DFT results

Compound; System; Functional; Average As-host bond distance d_avg (surface atomic layer) [Å]; Average bond distance ⟨r⟩ to the surrounding host atoms for As in the second atomic plane [Å]; Mean As–host bond distance with As in the 3rd atomic layer [Å]; Average bond length between As and its host neighbors in the fourth atomic layer [Å]; Average As–host bond length for As in the sixth atomic layer [Å]
clean GaP(110); neutral As atom on P's site, 1.25 nm² cell; r2SCAN+rVV10; 2.43; 2.42; 2.43; 2.42; 2.42